[HSE06] InGaS2, ultrathin sheet, bilayer, parallel stacking, S above a hollow site (remark: doubtful): ionization energy = 6.24 eV
[PBE0@PBE] InGaSe2, ultrathin sheet, double layer, 180° relative rotation, Se facing a hollow of the other layer (remark: doubtful): ionization energy = 6.38 eV